hydroxylated m-ZrO2(-111) with 4.5 bridging OH/nm², reaction O-H* + HfCp(NMe2)3 → O-Hf(C5H5)(NMe2)2* + HNMe2 (HfCp(NMe2)3 = (cyclopentadienyl)tris(dimethylamido)hafnium), supercell area of 1.33 nm²; rev-vdW-DF2//r2SCAN+rVV10 (remark: r2SCAN+rVV10 missed its lab check on barriers); transition-state energy referenced to the reactants at infinite separation: -0.84 eV
Si2N2O with an amorphous structure, reaction Si-O + HBr → Si-Br + H-O of one molecule with one Si-O bond, average of 3 typical bonds; rev-vdW-DF2 on r2SCAN+rVV10 geometries (remark: barely checked against measurements; a learned potential made the glass; probably about 0.2 eV too low, to judge by coupled cluster on molecules; many such bonds gave no path; at some sites the attacked bond doesn't fully break); E(TS) − E(free molecule) − E(empty glass): 3.41 eV; energy barrier relative to the most stable pre-reaction complex at the bond: 1.30 eV
porous organosilicate glass (SiCOH) with two methyl groups to three Si (modelled as Si27C18O45H54), reaction Si-CH3 + H2O → Si-OH + CH4 of one molecule with one Si-CH3 bond, lowest found in a search over such bonds; PBE0-D3(BJ) on r2SCAN+rVV10 geometries (remark: barely checked against measurements; the glass is a bond-switching model; probably about 0.2 eV too low, to judge by coupled cluster on molecules; includes a lasting rearrangement of the glass); E(TS) − E(free molecule) − E(empty glass): 1.71 eV
amorphous HfO2 with 6.7 OH per nm², reaction O-[C5H13O2Si]* + HfCp2Me2 → O-Hf(C5H5)2Me* + [C5H13O2Si]Me* (HfCp2Me2 = bis(cyclopentadienyl)dimethylhafnium) at a full inhibitor layer of trimethoxy(propyl)silane (bound by Si(nPr)(OMe)3 + H* → SiC5H13O2* + CH4O; 2.5 per nm²), less one molecule per cell,, 1.19 nm² cell; r2SCAN+rVV10 (remark: not checked against measurements; an unconfirmed saddle; one patch of a glass that a learned potential made); transition-state energy referenced to the reactants at infinite separation: 1.19 eV; activation barrier from the adsorbed state: 2.23 eV
amorphous SiO2 with 4.1 OH per nm², reaction O-H* + Hf(NEtMe)4 → O-Hf(NEtMe)3* + HNEtMe (Hf(NEtMe)4 = tetrakis(ethylmethylamido)hafnium) at a full inhibitor layer of bis(dimethylamino)dimethylsilane (bound by SiMe2(NMe2)2 + H* → SiC4H12N* + C2H7N; 2.1 per nm²), less one molecule per cell,, 1.45 nm² cell; HSE06-D3(BJ)//r2SCAN+rVV10 (remark: not checked against measurements; one patch of a glass that a learned potential made; the reference layer relaxed to a lower form; the slab has a lower form); transition-state energy referenced to the reactants at infinite separation: -0.71 eV; activation barrier from the adsorbed state: 0.30 eV; ΔE, separated reactants → adsorbed products: -1.97 eV; overall reaction energy, separated reactants to separated products: -1.58 eV
pristine TiN(100), reaction Mo(PhEt)2 → Mo(PhEt)* + PhEt* (Mo(PhEt)2 = bis(ethylbenzene)molybdenum) at a full inhibitor layer of butanal (bound by butanal → C4H7O* + ½ H2; 5.6 per nm²), less one molecule per cell,, supercell area of 1.78 nm²; rev-vdW-DF2//r2SCAN+rVV10 (remark: not checked against measurements; from a constrained structure, not a true saddle); transition-state energy referenced to the reactants at infinite separation: 7.77 eV; activation barrier from the adsorbed state: 8.54 eV; inhibitor-induced shift in transition-state energy (inhibited minus uninhibited surface, each at its best site): 7.56 eV
Ru (0001), bare, reaction Hf(OtBu)4 → Hf(OtBu)3* + OtBu* (Hf(OtBu)4 = tetrakis(tert-butoxo)hafnium) at a full inhibitor layer of 3-hexyne (bound by hexyne → C6H9* + ½ H2; 3.2 per nm²), supercell area of 1.57 nm²; r2SCAN+rVV10 (remark: not checked against measurements; from a constrained structure, not a true saddle; the inhibitors move aside, over an unknown barrier); transition-state energy referenced to the reactants at infinite separation: 4.30 eV; activation barrier from the adsorbed state: 5.32 eV; inhibitor-induced shift in transition-state energy (inhibited minus uninhibited surface, each at its best site): 6.74 eV
a-Al2O3 with an OH site density of 7.2 sites/nm², reaction [C5H7O2]* + Mo(PhEt)2 → [C5H7O2]Mo(PhEt)* + PhEt (Mo(PhEt)2 = bis(ethylbenzene)molybdenum) at a full inhibitor layer of acetylacetone (enol) (bound by Hacac + OH* → C5H7O2* + H2O; 3.6 per nm²), less one molecule per cell,, supercell area of 1.11 nm²; rev-vdW-DF2//r2SCAN+rVV10 (remark: not checked against measurements; a lower path may exist; from a constrained structure, not a true saddle; one patch of a glass that a learned potential made; the slab has a lower form); transition-state energy referenced to the reactants at infinite separation: 2.39 eV
Pt (111), bare, reaction MoCp2H2 → C10H11Mo* + H* (by C-H scission; MoCp2H2 = bis(cyclopentadienyl)dihydridomolybdenum), supercell area of 1.07 nm²; optB88-vdW//r2SCAN+rVV10 (remark: r2SCAN+rVV10 missed its lab check on barriers; its electronic state is in doubt); transition-state energy referenced to the reactants at infinite separation: -2.11 eV
hydrogenated amorphous silicon carbonitride (SiCN:H) with 39% H (modelled as Si36N22C28H54), reaction Si-N + H2 → Si-H + H-N of one molecule with one Si-N bond, at one 1.75 Å bond picked for a low transition state, with the attacked Si bonded to 2 N and 2 C, and the leaving N to 1 H and 2 Si at angles of 108° and 115° to the bond; r2SCAN+rVV10 (remark: barely checked against measurements; the glass is a bond-switching model; probably about 0.2 eV too low, to judge by coupled cluster on molecules; the highest of 2 saddles; the attacked bond doesn't fully break); E(TS) − E(free molecule) − E(empty glass): 1.57 eV; energy barrier relative to the most stable pre-reaction complex at the bond: 1.68 eV
model Ru native oxide: disordered RuO2 overlayer on Ru(0001), 3.8 OH per nm², reaction WF6 → WF5* + F* (with further changes of bonds), supercell area of 1.57 nm²; rev-vdW-DF2//r2SCAN+rVV10 (remark: r2SCAN+rVV10 missed its lab check on barriers; its electronic state is in doubt; one patch of a glass that a learned potential made); transition-state energy referenced to the reactants at infinite separation: -0.32 eV
W (110), bare, reaction HfCp(NMe2)3 → C11H22HfN3* + H* (by C-H scission; HfCp(NMe2)3 = (cyclopentadienyl)tris(dimethylamido)hafnium) at a full inhibitor layer of trimethylamine (bound by NMe3 → C3H8N* + ½ H2; 3.4 per nm²), less one molecule per cell,, supercell area of 1.48 nm²; optB88-vdW//r2SCAN+rVV10 (remark: not checked against measurements); transition-state energy referenced to the reactants at infinite separation: -0.14 eV; activation barrier from the adsorbed state: 1.08 eV; inhibitor-induced shift in transition-state energy (inhibited minus uninhibited surface, each at its best site): 2.38 eV; ΔE, separated reactants → adsorbed products: -0.80 eV
amorphous Si3N4 surface with 4.3 NH2 nm⁻² and 4.3 NH nm⁻², reaction Mo(CO)6 → Mo(CO)5* + CO at a full inhibitor layer of methanesulfonic acid (bound by MeSO3H + NH2* → CH3SO3* + NH3; 3.4 per nm²), less one molecule per cell,, supercell area of 1.16 nm²; ωB97M-V//r2SCAN+rVV10 (remark: not checked against measurements; its edge-sharing tetrahedra may be unusually reactive; one patch of a glass that a learned potential made; the slab has a lower form); transition-state energy referenced to the reactants at infinite separation: 0.69 eV; activation barrier from the adsorbed state: 1.45 eV; inhibitor-induced shift in transition-state energy (inhibited minus uninhibited surface, each at its best site): 0.12 eV; ΔE, separated reactants → adsorbed products: 0.12 eV; overall reaction energy, separated reactants to separated products: 0.29 eV
bare Cu(111), reaction [C8H17S]* + Ru(tmm)(CO)3 → [C8H17S]Ru(tmm)(CO)2* + CO (Ru(tmm)(CO)3 = tricarbonyl(trimethylenemethane)ruthenium) at a full inhibitor layer of 1-octanethiol (bound by OctSH → C8H17S* + ½ H2; 6.1 per nm²), less one molecule per cell,, 1.48 nm² cell; optB88-vdW//r2SCAN+rVV10 (remark: not checked against measurements; a structure isn't fully relaxed; from a constrained structure, not a true saddle; other bonds change too); transition-state energy referenced to the reactants at infinite separation: 2.64 eV; activation barrier from the adsorbed state: 3.43 eV
Co (0001), bare, reaction [C2H3O2]* + Ru(tmm)(CO)3 → [C2H3O2]Ru(tmm)(CO)2* + CO (Ru(tmm)(CO)3 = tricarbonyl(trimethylenemethane)ruthenium) at a full inhibitor layer of acetic acid (bound by AcOH → C2H3O2* + ½ H2; 6.8 per nm²), supercell area of 1.47 nm²; r2SCAN+rVV10 (remark: not checked against measurements; from a constrained structure, not a true saddle); transition-state energy referenced to the reactants at infinite separation: 1.70 eV; activation barrier from the adsorbed state: 2.03 eV
2×1-reconstructed Si(100) with both atoms of each dimer terminated by one H apiece, reaction Si-H* + Mo(C6H6)2 → Si-Mo(C6H6)(C6H6·H)*, supercell area of 1.18 nm²; rev-vdW-DF2//r2SCAN+rVV10 (remark: r2SCAN+rVV10 missed its lab check on barriers; a lower path may exist; a structure isn't fully relaxed); transition-state energy referenced to the reactants at infinite separation: 1.51 eV
Mo (110), bare, reaction SiH2(NEt2)2 → SiH(NEt2)2* + H* (SiH2(NEt2)2 = bis(diethylamino)silane) at a full inhibitor layer of (dimethylamino)trimethylsilane (bound by SiMe3(NMe2) → SiC5H14N* + ½ H2; 2.0 per nm²), less one molecule per cell,, supercell area of 1.54 nm²; rev-vdW-DF2//r2SCAN+rVV10 (remark: not checked against measurements); transition-state energy referenced to the reactants at infinite separation: -2.94 eV; activation barrier from the adsorbed state: 0.11 eV; ΔE, separated reactants → adsorbed products: -3.28 eV
hydrogenated amorphous silicon carbonitride (SiCN:H) with 21% H (modelled as Si46N32C26H28), reaction Si-H + NH3 → Si-NH2 + H2 of one molecule with one Si-H bond, mean over 3 typical bonds; rev-vdW-DF2 on r2SCAN+rVV10 geometries (remark: barely checked against measurements; the glass is a bond-switching model; this glass's gap and easiest reactions may be those of defects; probably about 0.2 eV too low, to judge by coupled cluster on molecules; at some sites a higher saddle may lie on the way); E(TS) − E(free molecule) − E(empty glass): 1.90 eV; energy barrier relative to the most stable pre-reaction complex at the bond: 1.75 eV
AlN(0001), with NH2 on three in four of the top Al atoms and NH3 on the rest, carrying the product of Ru(tmm)(CO)3 → Ru(tmm)(CO)2* + CO, reaction Ru(tmm)(CO)2* + H2 → Ru(tmm)(CO)(H2)* + CO, supercell area of 1.00 nm²; HSE06-D3(BJ)//r2SCAN+rVV10 (remark: not checked against measurements; the polar slab has an unscreened field; the precursor's own reaction is doubtful; the reference surface relaxed to a lower form); transition-state energy referenced to the reactants at infinite separation: 1.99 eV; ΔE, separated reactants → adsorbed products: 1.14 eV; overall reaction energy, separated reactants to separated products: 1.34 eV; desorption energy of the gaseous by-product: 0.19 eV
a-TiO2 with an OH site density of 4.1 sites/nm², reaction O-H* + MoO2Cl2 → O-MoO2Cl* + HCl at a full inhibitor layer of 3-hexyne (bound by hexyne + H* → C6H11*; 2.7 per nm²), less one molecule per cell,, supercell area of 1.46 nm²; HSE06-D3(BJ)//r2SCAN+rVV10 (remark: not checked against measurements; an unconfirmed saddle; one patch of a glass that a learned potential made); transition-state energy referenced to the reactants at infinite separation: -1.06 eV; activation barrier from the adsorbed state: -0.03 eV; inhibitor-induced shift in transition-state energy (inhibited minus uninhibited surface, each at its best site): 0.00 eV
borophosphosilicate glass with three B and two P to 14 Si (modelled as Si28B6P4O75), reaction B-O + NH3 → B-NH2 + H-O of one molecule with one B-O bond, mean over 3 typical bonds; r2SCAN+rVV10 (remark: barely checked against measurements; the glass is a bond-switching model; probably about 0.2 eV too low, to judge by coupled cluster on molecules); E(TS) − E(free molecule) − E(empty glass): 0.95 eV
OH-terminated a-MoO3 (4.1 OH/nm²) as a model for molybdenum native oxide, reaction [C4H9S]* + HfCl4 → Cl* + [C4H9S]HfCl3 at a full inhibitor layer of butanethiol (bound by BuSH + OH* → C4H9S* + H2O; 4.1 per nm²), supercell area of 1.46 nm²; optB88-vdW//r2SCAN+rVV10 (remark: not checked against measurements; from a constrained structure, not a true saddle; one patch of a glass that a learned potential made; the products lie above the transition state); transition-state energy referenced to the reactants at infinite separation: 0.47 eV
amorphous carbon-doped silicon oxide (SiCOH) with a methyl/Si molar ratio of one third (represented by Si30C10O55H30), reaction Si-O + HF → Si-F + H-O of one molecule with one Si-O bond, at one 1.63 Å bond selected for a low product energy, attacked Si coordinated by 3 O and 1 C, leaving O by 2 Si, Si–O–Si angle 151°; PBE0-D3(BJ) on r2SCAN+rVV10 geometries (remark: barely checked against measurements; the glass is a bond-switching model; probably about 0.2 eV too low, to judge by coupled cluster on molecules); E(TS) − E(free molecule) − E(empty glass): 0.86 eV; energy barrier relative to the most stable pre-reaction complex at the bond: 0.85 eV
Ta2O5 with an amorphous structure, reaction Ta-O + NH3 → Ta-NH2 + H-O of one molecule with one Ta-O bond, one typical bond, r = 2.13 Å, θ(Ta–O–Ta) = 98°/147° to it, nearest neighbors of attacked Ta: 6 O, of leaving O: 3 Ta; r2SCAN+rVV10 (remark: barely checked against measurements; a learned potential made the glass; probably about 0.2 eV too low, to judge by coupled cluster on molecules; the search is unsure in glasses with a metal; the attacked bond doesn't fully break); E(TS) − E(free molecule) − E(empty glass): 1.57 eV; energy barrier relative to the most stable pre-reaction complex at the bond: 1.44 eV